Computed values

Zr32BC24N7 (Pmmm) | DFT-r2SCAN | shear modulus 180 GPa | Young's modulus 430 GPa
1T-TiSe2 | r2SCAN+D4 | magnetic moment 0.00 μB/atom
BiMg2VO6 (011) (Pnma, no. 62) | DFT-r2SCAN | surface energy 0.93 J/m2
Ni5Ir2Al5Si3 (Pmm2) | DFT-r2SCAN | density 7.98 g/cm³ | energy above competing phases 52 meV/atom | cohesive energy 5.28 eV/atom | states at Fermi level 0.23 per eV per atom
Fe5Al3 (Im-3m, no. 229) | DFT-r2SCAN | largest atomic moment 2.75 μB | magnetisation 1.41 T | size of the spin polarisation at Fermi level 50 % | lead of parallel spins over the best other order 22 meV per magnetic atom
CuNbSe2 (P63mc, no. 186) | DFT-HSE06 | computed band gap 0.63 eV
AgZn2GaS4 (I-42m, no. 121) | derived from HSE06, and from the study of doping limits (r2SCAN, against HSE06's band edges) | span between the two doping limits 1.21 eV
HgRhO2 (R-3m, no. 166) | DFT-PBEsol | formation energy -0.61 eV/atom
cubic SnTe (100) | r2SCAN+rVV10 | surface energy 0.35 J/m2
CsGe2Nb8Te8 (P422, no. 89) | r2SCAN+rVV10 | volume 27.7 Å³/atom
Sr2PtHfO6 (P21/c), Na on Sr's site | r2SCAN, against HSE06's band edges | dopant acceptor level above the valence-band top 0.47 eV | defect's deepest level, from the nearer band edge 0.47 eV
Y2MgTe4 (R-3m, no. 166) | DFT-HSE06 | computed band gap 1.80 eV
Ba2LaIn5As6 (P3m1, no. 156) | DFT-r2SCAN | volume 30.1 Å³/atom
Ca4Zn2As2Te3 (P-3m1, no. 164) | r2SCAN+rVV10 | formation energy -1.39 eV/atom
Mg3Sc6Hf2Te16 (P-3m1, no. 164) | r2SCAN+rVV10 | formation energy -1.22 eV/atom
Ru2TaO6 (100) (P42/mnm, no. 136) | DFT-r2SCAN | work function 5.92 eV
Ti2IrPtGe2 (P-4m2, no. 115) | DFT-r2SCAN | density 9.97 g/cm³ | energy above competing phases 17 meV/atom | cohesive energy 5.83 eV/atom | states at Fermi level 0.94 per eV per atom
Cs2Cu2ThS4 (Pbam, no. 55) | DFT-HSE06 | computed least direct gap 2.61 eV | computed band gap with spin-orbit coupling 2.58 eV | density 4.55 g/cm³ | energy above competing phases 71 meV/atom
Ta9S16 (P-3m1) | r2SCAN+rVV10 | density 7.64 g/cm³ | cohesive energy 6.22 eV/atom | states at Fermi level 0.405 per eV per atom
ScHf2N (0001) (R-3m, no. 166) | DFT-r2SCAN | surface energy 1.58 J/m2
Sc5Si2Sb2 (Cmce, no. 64) | DFT-r2SCAN | magnetic moment 0.00 μB/atom
Hf3Sn2B3 (P-6m2, no. 187) | DFT-r2SCAN | density 10.95 g/cm³ | energy above competing phases 60 meV/atom | cohesive energy 6.22 eV/atom | states at Fermi level 0.18 per eV per atom
YbSc4O6 (Cmcm, no. 63) | DFT-PBEsol | volume 11.3 Å³/atom
Ta8Si9As7 (P4mm, no. 99) | DFT-r2SCAN | magnetic moment 0.00 μB/atom
NaLaTa2O7 (Ima2) | DFT-r2SCAN | volume 13.3 Å³/atom
Au5Al12Si (C2/m), interstitial H | DFT-r2SCAN | binding energy of one added H atom -1.10 eV | volume that one added H atom takes up 5.6 Å³ | change of the cell's net moment with one H atom added 0.00 μB
Cu7Se4 (P-43m, no. 215) | DFT (LDA) | formation energy -0.02 eV/atom
InGaTe2 (R3m), (12-32) surface | r2SCAN+rVV10 | surface energy 0.30 J/m2
Ba3Sn2RuO9 (001) (P4/mmm, no. 123) | DFT-r2SCAN | surface energy 1.09 J/m2
Sc2NiGa (Fm-3m, no. 225) | DFT-r2SCAN | bulk modulus 101 GPa
Zr4TiN5 (I4/m, no. 87) | DFT-r2SCAN | formation energy -1.90 eV/atom
CaLaPb6 (Fm-3m) | DFT-r2SCAN | magnetic moment 0.00 μB/atom